Simulation summary

r²SCAN+rVV10 predicts that an N atom (in C12H29HfN3; bonded to 2 C and Hf; N-C 1.46 Å, N-Hf 2.02 Å; one of 2 alike) of the adsorbed product of the step O-Hf(NEt2)3* + H → O-Hf(NEt2)2(NEtCHMe)* + H2 (earlier: Hf(NEt2)4 binds at O-H and loses NEt2 as HNEt2) on (101) face of alpha-cristobalite SiO2 carrying 4.9 hydroxyls per square nanometre as single silanols (surface concentration Γ = 0.61 nm⁻²) (remark: the product may have lower forms) has a z coordinate relative to the highest non-hydrogen atom of the slab without adsorbate of 2.5 angstrom.

r²SCAN+rVV10 gives an N atom (in C8H24N4Ta; bonded to 2 C and Ta; N-C 1.45 Å, N-Ta 2.04 Å) of reacted Ta(NMe2)5 (split into C8H24N4Ta (on Al and Ru), C2H5N (on Al and Ru) and H (on Ru)) on bare RuAl(110) (coverage 1.00 per nm²) (remark: other products may be lower) a z coordinate relative to the highest non-hydrogen atom of the slab without adsorbate of 4.2 angstrom.

r²SCAN+rVV10 gives a Cl atom (in Cl4Ta; bonded to Ta, and to Ir of the surface; Cl-Ta 2.56 Å, Cl-surface Ir 2.40 Å; one of 2 alike) of reacted TaCl5 (split into Cl4Ta (on Ir and O) and Cl (on Ir)) on Ir(111), with a quarter layer of O in fcc hollows (2×2) (coverage 0.98 per nm²) (remark: other products may be lower) a z coordinate relative to the highest non-hydrogen atom of the slab without adsorbate of 1.2 angstrom.

r²SCAN+rVV10 predicts that a Cl atom (in Cl4Si2; bonded to Si; Cl-Si 2.17 Å) of the adsorbed product of the step N-H* + N-Si(SiCl3)Cl2* → (N)2Si(SiCl3)Cl* + HCl (earlier: Si2Cl6 binds at N-H and loses Cl as HCl; SiCl3 = trichlorosilyl) on β-Si3N4(0001) with 6.0 NH2 and 6.0 NH per nm² (coverage 0.67 per nm²) (remark: the product may have lower forms) has a z coordinate relative to the highest non-hydrogen atom of the slab without adsorbate of 3.4 angstrom.

r²SCAN+rVV10 predicts that an N atom (bonded to 2 C and Sn, and to Si of the surface; N-C 1.46 to 1.47 Å, N-Sn 2.46 Å, N-surface Si 1.86 Å; one of 2 alike) of intact adsorbed Sn(NMe2)4 on bare CoSi2(111), ending in a Si-Co-Si trilayer (coverage 0.91 per nm²) (remark: partly dissociated, with a bond stretched by over 18%; at best metastable, as a reacted form is lower) has a z coordinate relative to the highest non-hydrogen atom of the slab without adsorbate of 1.9 angstrom.

r²SCAN+rVV10 gives a Cl atom (bonded to Si of the surface; Cl-surface Si 2.08 Å) of reacted Cl2 (split into 2 × Cl (on Si)) on Si(100)-(2×1), with one Cl on each dimer atom (coverage 0.85 per nm²) (remark: other products may be lower) a z coordinate relative to the highest non-hydrogen atom of the slab without adsorbate of 0.2 angstrom.

r²SCAN+rVV10 predicts that an F atom (bonded to Ru of the surface; F-surface Ru 2.10 Å) of reacted ClF3 (split into ClF2 (on Ru) and F (on Ru)) on H/Ru(0001) (1 ML, fcc hollow) (surface concentration Γ = 0.99 nm⁻²) (remark: other products may be lower) has a z coordinate relative to the highest non-hydrogen atom of the slab without adsorbate of 2.1 angstrom.

r²SCAN+rVV10 predicts that a Cl atom (in Cl3Hf; bonded to Hf; Cl-Hf 2.29 Å) of the adsorbed product of the step HfCl4 → HfCl3* + Cl* on bare Ge(100), with buckled dimers (p(2×2)) (coverage 0.78 per nm²) (remark: the product may have lower forms) has a z coordinate relative to the highest non-hydrogen atom of the slab without adsorbate of 3.2 angstrom.

r²SCAN+rVV10 gives a Cl atom (bonded to Mo; Cl-Mo 2.23 Å; one of 2 alike) of intact adsorbed MoCl5 on p(2×1)-O/Mo(110) (0.5 ML, threefold hollow) (surface concentration Γ = 0.89 nm⁻²) (remark: partly dissociated, with a bond stretched by over 18%; at best metastable, as a reacted form is lower) a z coordinate relative to the highest non-hydrogen atom of the slab without adsorbate of 3.3 angstrom.

r²SCAN+rVV10 gives a Cl atom (in Cl5Si2; bonded to Si, and to Al of the surface; Cl-Si 2.20 Å, Cl-surface Al 2.51 Å; one of 2 alike) of reacted Si2Cl6 (split into Cl5Si2 (on Al and O) and Cl (on Al)) on bare α-Al2O3 (0001) substrate (surface concentration Γ = 0.73 nm⁻²) (remark: other products may be lower) a z coordinate relative to the highest non-hydrogen atom of the slab without adsorbate of 2.5 angstrom.

r²SCAN+rVV10 gives an N atom (bonded to 2 C and Hf, and to Hf of the surface; N-C 1.46 to 1.48 Å, N-Hf 2.34 Å, N-surface Hf 2.38 Å) of intact adsorbed HfCp(NMe2)3 on HfO2(-111) (monoclinic, clean surface) (surface concentration Γ = 0.76 nm⁻²) a z coordinate relative to the highest non-hydrogen atom of the slab without adsorbate of 1.1 angstrom.

r²SCAN+rVV10 gives a C atom (bonded to O and 2 C, and to Rh of the surface; C-O 1.40 Å, C-C 1.44 to 1.51 Å, C-surface Rh 2.08 Å) of intact adsorbed hexafluoroacetylacetone (enol) on clean (111) surface of rhodium (surface concentration Γ = 1.01 nm⁻²) a z coordinate relative to the highest non-hydrogen atom of the slab without adsorbate of 2.2 angstrom.

r²SCAN+rVV10 predicts that a Cl atom (bonded to Ta; Cl-Ta 2.35 Å) of intact adsorbed TaCl5 on pristine NiSi(010) in the Pnma setting with b as the smallest lattice parameter (surface concentration Γ = 0.89 nm⁻²) (remark: the thin slab distorts; the surface is metastable, as it has a lower form; at best metastable, as a reacted form is lower) has a z coordinate relative to the highest non-hydrogen atom of the slab without adsorbate of 4.6 angstrom.

r²SCAN+rVV10 gives a Mo atom (bonded to 2 O and 2 Cl, and to 2 O of the surface) of intact adsorbed MoO2Cl2 on hydroxylated monoclinic ZrO2 (-111) facet with 4.5 μ-OH groups per nm² (surface concentration Γ = 0.75 nm⁻²) (remark: a bond of the surface opens) a z coordinate relative to the highest non-hydrogen atom of the slab without adsorbate of 1.0 angstrom.

r²SCAN+rVV10 predicts that an F atom (bonded to W; F-W 1.90 Å) of intact adsorbed WF6 on bare C54-TiSi2(001) (coverage 0.64 per nm²) (remark: the thin slab distorts; the surface is metastable, as it has a lower form; at best metastable, as a reacted form is lower) has a z coordinate relative to the highest non-hydrogen atom of the slab without adsorbate of 3.8 angstrom.

r²SCAN+rVV10 gives an N atom (in C6H18HfN3; bonded to 2 C and Hf; N-C 1.45 to 1.47 Å, N-Hf 2.07 Å) of the adsorbed product of the step Hf(NMe2)4 → Hf(NMe2)3* + NMe2* on clean rutile TiO2(110) (surface concentration Γ = 0.87 nm⁻²) (remark: the product may have lower forms) a z coordinate relative to the highest non-hydrogen atom of the slab without adsorbate of 1.5 angstrom.